Calculated properties

Ca/Hf co-doped rocksalt Al₀.₇₅Sc₀.₂₅N with 4.17% Ca and 4.17% Hf on the cation sites, no applied stress, one SQS realization with cell contents Al₃₂Sc₁₂Hf₂Ca₂N₄₈ / r²SCAN (remark: not checked against measurements) / unit-cell dimension a 4.239 Å
gaseous TeBr, name: tellurium monobromide / G0W0@ωB97X-D3(BJ)//ωB97X-D3(BJ) (remark: not checked against measurements) / electron binding energy of occupied level 7, numbered downward from the highest with degenerate levels taken together 12.6 eV / electron binding energy of occupied level 8, numbered downward from the highest with degenerate levels taken together 18.8 eV / electron binding energy of occupied level 9, numbered downward from the highest with degenerate levels taken together 19.7 eV / electron binding energy of occupied level 10, numbered downward from the highest with degenerate levels taken together 24.7 eV